Computed values

Crystal; Symmetry; Case; Theory; Remark; Al 2p binding energy shift with respect to the pristine bulk [eV]
wurtzite aluminium nitride; P63mc; Li incorporated on the Al sublattice (LiAl), charge -2, atom: Al with 4 N at 1.81 to 1.91 Å, 3.1 Å from the defect; HSE06 ΔSCF on r2SCAN geometries; such values missed their lab check, which had only other elements; -1.22
α-aluminum(III) oxide; -; C incorporated on the Al sublattice paired with C incorporated on the Al sublattice (CAl–CAl), charge +2, atom: Al with 6 O at 1.79 to 2.26 Å, 3.1 Å from the defect; HSE06 ΔSCF on r2SCAN geometries; such values missed their lab check, which had only other elements; 0.80